First-principles data

compound  space group  case  theory  remark  result
In-Ga-Zn oxide (amorphous, 1:4:1 metal atomic ratio)  -  O vacancy with one H 2.3 Å away (charge 0; as H on metal; the missing O was bonded to 1 In and 2 Ga; the metals nearest to the vacant site are Ga at 1.7 Å, Ga at 2.0 Å, In at 2.2 Å, Zn at 3.1 Å and Ga at 3.2 Å)  LAK on r²SCAN geometries  not checked against measurements; a learned potential made the glass; this form is never the stable one in HSE06  rms EPR linewidth ΔB_rms (whole pattern, In, Ga and H hyperfine structure) 126.2 mT; square root of the second central moment of the full EPR spectrum due to In, Ga and H hyperfine interactions without the nucleus contributing most 17.5 mT; fractional spin participation ratio in a supercell of approximately 170 atoms 0.026
dangling bond of Si3≡Si• type near the Si(001)/HfO2 interface  -  0.7 Å into the Si from interface 2, the lower (001) face of Si against HfO2, total charge 0, reaction: Si• + H2S → Si-SH + H  hybrid DFT (HSE06)  one path at one site in one model; a route with other bond changes is lower; the released atom ends up bonded, not free; the reactants have a lower arrangement; not checked against measurements  ETS − EIS 0.22 eV
ordered Hf0.5Zr0.5O2  Pc  complex of an Al dopant on a Zr site and an Al dopant on a Zr site, polar orthorhombic phase, Hf and Zr in alternate (001) planes, charge -1, spin 1/2, about C1 symmetry, nucleus: Al with 5 O at 1.86 to 2.20 Å, part of the defect, 2.74 Å from the atom with the most spin  hybrid DFT (HSE06)  this charge is never the stable one  ²⁷Al CQ 6.81 MHz; EFG asymmetry (Vxx − Vyy)/Vzz 0.33; site spin magnetisation (Voronoi-cell integration) -0.002 electrons; s-orbital spin population in the atom's PAW sphere -0.001 electrons; net p-electron spin within the atom's projector augmented-wave sphere -0.001 electrons
solution equilibrium [Cd(C2H4NO2)(H2O)4]^+ + H2O <=> [Cd(C2H4NO2)(OH)(H2O)4] + H^+ (water as solvent)  -  ligand, in any protonation state: glycinate  DLPNO-CCSD(T)/CBS//B3LYP-D4 plus ωB97M-V/SMD solvation with no outer waters and a literature proton hydration energy  the same calculation in ωB97M-V/SMD missed its lab check; the method's mean absolute error on like measurements is 4.4 log units  pKa value at 25 °C 17.3
NbC  Fm-3m  B trapped at a vacancy of Nb, B next to 3 C  RPBE on rescaled r²SCAN geometries  not checked against measurements  Eb of interstitial B to the vacancy (no ZPE, Eb > 0 for attraction) 3.13 eV; zero-point-corrected vacancy binding energy E_bind of interstitial B (ZPE from r2SCAN, positive when binding is favorable) 3.14 eV
2H-phase WS2 (P63/mmc) with 2.08% Ge-for-S substitution (dopant concentration 7.7×10²⁰ cm⁻³)  -  bulk layered crystal, periodic neutral dopants, undoped r2SCAN+rVV10 lattice, site symmetry 3m, no SOC  r²SCAN on r²SCAN+rVV10 geometries  not checked against measurements; another form is close in energy, and other methods may prefer it; its carriers are neither clearly free nor bound  Ge character of the CBM 1.1 %; conduction band edge spin splitting (minority minus majority) 0.029 eV
InGaZnO4 (amorphous)  -  O atom (bonded to 1 In, 1 Ga and 1 Zn; 3.35 Å from the defect) at an O vacancy with one H 2.1 Å away (charge -1; as H on metal; the missing O was bonded to 1 Ga and 2 Zn; the metals nearest to the vacant site are Zn at 1.4 Å, Ga at 1.6 Å, Zn at 2.8 Å, Zn at 3.4 Å and Zn at 3.6 Å)  DFT (r2SCAN)  such values missed their lab check; a learned potential made the glass; metals trap two of the electrons, and in HSE06 such forms are almost never as stable as charge +1  oxygen-17 quadrupolar coupling C_Q 4.64 MHz; electric-field-gradient (EFG) asymmetry η 0.66
Zn substituted for one Ti atom 0.2 Å below the TiN(100) surface  -  -  rev-vdW-DF2  this method missed its lab check on pure metals; run without spin, though it may be magnetic  substitution energy of Zn for Ti relative to bulk Zn and bulk Ti 3.67 eV; segregation energy ΔE_seg referenced to a like site 4.2 Å beneath the surface (negative values favour this site) -0.56 eV
layer of SiO2 on top of Si3N4  -  N dangling bond (backed by two Si) with Se in place of the N (charge +2; 5.3 Å into the amorphous Si3N4 from the interface; nearest its centre are Se at 0.0 Å, N at 1.9 Å and Si at 2.3 Å) in a stack  PBEsol on HSE06 geometries  atoms' shifts narrowly missed their lab check; one small model of the interface  defect-induced N 1s core-level binding-energy shift without final-state effects, for an individual atom 1.9 Å from the defect centre 2.87 eV; defect-induced Si 2p core-level binding-energy shift without final-state effects, for an individual atom 2.3 Å from the defect centre 1.37 eV; defect-induced N 1s core-level binding-energy shift without final-state effects, for an individual atom 2.6 Å from the defect centre 2.13 eV; defect-induced Si 2p core-level binding-energy shift without final-state effects, for an individual atom 2.7 Å from the defect centre 1.70 eV; defect-induced initial-state Si 2p binding-energy shift for one atom 3.1 Å from the defect center (lower-valued of 2 site types at that distance) 1.18 eV; defect-induced Si 2p XPS binding energy shift in the initial-state approximation for the one atom of the higher-valued of 2 types located 3.1 Å from the center of the defect 1.37 eV
cubic BN  F-43m  complex of the H interstitial and a Be dopant on a B site, charge -1, spin 1/2, about C3v symmetry, nucleus: B with 4 N at 1.54 to 1.59 Å and 1 H at 1.62 Å, 1.62 Å from the atom with the most spin, mean of 3 alike  hybrid DFT (HSE06)  this charge is never the stable one; in a test radical the isotropic part was over 25% off the all-electron value  isotropic component of the boron-11 hyperfine interaction 1.01 MHz; ¹¹B anisotropic hyperfine constant b (A∥ = a + 2b) 2.52 MHz
short-circuited W(110)/Hf0.5Zr0.5O2(001)/W(110) capacitor with a polar Pca2_1 film  -  8 cation planes thick, ordered alloy, bcc W strained to fit the film, single domain, polarization counted from cubic fluorite, with Sn in place of all the outermost cations at its top interface, polarized toward the top interface  LDA on r²SCAN+rVV10 geometries  the same calculation in HSE06 missed its lab check; an interface reacted  electron barrier height for polarization directed away from the interface 1.49 eV; n-type Schottky barrier with polarisation pointing towards the interface 2.14 eV; hole injection barrier at the electrode from which the polarization points away 2.57 eV; depth of the valence-band maximum below the electrode Fermi level (P toward the interface) 1.92 eV
amorphous indium-zinc oxide (5:1 In:Zn)  -  O atom (neighbours Zn at 2.05 Å (which has 5 O), In at 2.12 Å (6 O), In at 2.20 Å (6 O), In at 2.28 Å (6 O)), pristine, quenched model 1, 1 eV broadening, energies calibrated against the measured ZnO peak  r²SCAN with half a core hole  not checked against measurements; a learned potential made the glass  peak absorption cross section at the oxygen K edge (1st peak out of 3) 0.91 Mb; O K-edge absorption cross section at the 2nd of 3 peaks 0.97 Mb; O K-edge absorption cross section at the 3rd of 3 peaks 1.01 Mb
Cu(100) (clean surface)  -  ordered monolayer of the sulfonic acid C4H10O3S (R-SO3H → RSO3* + ½ H2, R = butyl), coverage 3.94 molecules nm⁻², 1 per surface cell  r²SCAN+rVV10 on rev-vdW-DF2 geometries  this kind of calculation missed its lab check; such changes were mostly too negative  work-function modification Δϕ due to the coating -2.07 eV
reaction Al(EtCp)(CH3)* → Al(CH3)* + (EtCp)* on Al/Ru-terminated RuAl(110)  -  -  harmonic transition-state theory on RPBE//rev-vdW-DF2  an adsorbate's ring lies on the surface, and has nearly left its metal  log10 of the forward rate constant in s⁻¹ at 200 °C 12.2; log10 of the forward rate constant in s⁻¹ at 300 °C 12.3; log10 of the forward rate constant in s⁻¹ at 400 °C 12.4
Mo(PF3)6(a) → Mo(PF3)5(a) + PF3(a) on iodine-precovered molybdenum (110) at 3.4 I nm⁻²  -  1.75 nm² surface supercell  rev-vdW-DF2  this method missed its lab check on clean surfaces' barriers; the barrier may be too high, as the path starts above the reactants' lowest state; only an estimate, as no saddle converged  apparent activation energy relative to the gas-phase reactant 1.12 eV
cubic ordered Ga0.875Al0.125As  F-43m  P dopant on a Ga site, atomically ordered alloy, substitution at the 4a Wyckoff site, 4 neighbouring As atoms, average site–As distance 2.46 Å  DD-RSH-CAM  -  zero-phonon line (ZPL) for electron capture at q = +2 0.96 eV; structural relaxation energy after a defect of charge +2 captures an electron 0.19 eV; mean phonon energy of the q → q − 1 electron-capture transition with q = +2 23 meV; lower bound on the Huang–Rhys factor S for electron capture in charge state +2 8.0; classical CC-diagram barrier to nonradiative electron trapping by a defect of charge +2 0.79 eV; vertical emission energy for radiative electron capture by the +2 state 0.77 eV